Calculated properties

When a sheet of 4H-cadmium bromide (1 layer) is calculated with mTASK, the average electron effective mass is 0.57 m_e.
We ran HSE on hexagonal lanthanum scandate (LaScO$_{3}$) [P$\bar{6}$m2] and found that its average electron effective mass is 0.51 m_e.
We ran GGA-PBEsol on monoclinic BaTa$_{2}$Se$_{6}$ [C2/m] (remark: doubtful) and found that its average electron effective mass is 1.04 m_e.
When Be2SnSiP4 [I-4] is calculated with r²SCAN+rVV10, the average electron effective mass is 0.32 m_e.
When hexagonal LaCmCl$_{6}$ [P$\bar{6}$] is calculated with r²SCAN (remark: doubtful), the average electron effective mass is 7.56 m_e.
We ran r²SCAN on monoclinic MnPdO$_{4}$ [C2/m] (remark: not the ground state; doubtful) and found that its average electron effective mass is 0.96 m_e.
We ran r²SCAN on a sheet of ordered InSe$_{0.25}$S$_{0.75}$ and found that its average electron effective mass is 0.24 m_e.
We ran GGA-PBEsol on tetragonal RbK2OCl [P4/mbm, tetragonal] and found that its average electron effective mass is 0.38 m_e.
We ran mBEEF on tetragonal ordered HfSn$_{0.5}$Ge$_{0.5}$O$_{4}$ [I$\bar{4}$m2] and found that its average electron effective mass is 0.46 m_e.
When rhombohedral Li$_{2}$CaMgBr$_{6}$ [R3] is calculated with GGA-PBEsol, the average electron effective mass is 0.33 m_e.
We ran HISS on rhombohedral ordered Cd$_{0.2}$Hg$_{0.2}$Zn$_{0.6}$Te [R3m] and found that its average electron effective mass is 0.10 m_e.
We ran r²SCAN+rVV10 on monoclinic ZrSi$_{2}$O$_{6}$ [C2/c] (remark: doubtful) and found that its average electron effective mass is 4.18 m_e.